Formula; Space group; Theory; Remark; κ_e (Wiedemann–Franz, 300 K) [W m⁻¹ K⁻¹]; B/G; Longitudinal sound velocity v_L [km s⁻¹]; Shear sound velocity [km s⁻¹]; Debye velocity [km s⁻¹]; Debye temperature θ_D [K]; Theoretical minimum κ_L [W m⁻¹ K⁻¹]
AuInSn; P42/mmc; r²SCAN; metallic, and in good metals electrons carry most of the heat; 55; 4.22; 3.11; 1.32; 1.49; 153; 0.38
Ti₄CN; P2₁/c, no. 14; r²SCAN; metallic, and in good metals electrons carry most of the heat; 25; 1.61; 8.88; 5.18; 5.75; 733; 2.0